LiBaBr3 [P21] | BEEF-vdW | formation energy -2.0 eV per atom
monoclinic Co3CrO8H3 [Pm, monoclinic] | r2SCAN | formation energy -1.4 eV per atom
orthorhombic Bi2Zn2Ba [Pnma, orthorhombic] | r2SCAN | formation energy -0.5 eV per atom
rhombohedral Ta2CCl2 [R-3m, rhombohedral] | r²SCAN+rVV10 | formation energy -1.1 eV per atom
orthorhombic Co2FeHf2Si [Cmcm, orthorhombic] | r2SCAN | formation energy -0.5 eV per atom
monoclinic B2S3Cl2 [P21, monoclinic] | r²SCAN+D4 | formation energy -0.7 eV per atom
rhombohedral CuLuO2 [R-3m, rhombohedral] | r2SCAN | formation energy -2.6 eV per atom
TiO2 [P-31m] | r²SCANh | formation energy -3.3 eV per atom [experiment: TiO2 (phase not stated): formation enthalpy -944.7 kJ/mol (298 K)]
SrLu2O4 [Fd-3m] | r2SCAN | formation energy -3.6 eV per atom
triclinic Mn5Na5P4N [P-1, triclinic] | r2SCAN | formation energy -0.6 eV per atom
tetragonal GaTiZr [P4/nmm, tetragonal] | r2SCAN | formation energy -0.5 eV per atom
orthorhombic InKI4 [I222, orthorhombic] | r2SCAN | formation energy -1.0 eV per atom
monoclinic MgCaLi2C4N2 [Cm, monoclinic] | r2SCAN | formation energy -0.4 eV per atom
monoclinic PtIrNiFe2 [P2/m, monoclinic] | r2SCAN | formation energy -0.2 eV per atom
orthorhombic TiOS [Pmmn, orthorhombic] | PBE | formation energy -2.1 eV per atom
tetragonal Ca3N2 [I4/mmm, tetragonal] | r2SCAN | formation energy -0.7 eV per atom [experiment: Ca3N2 (Ia-3): formation enthalpy -431 kJ/mol (298 K)]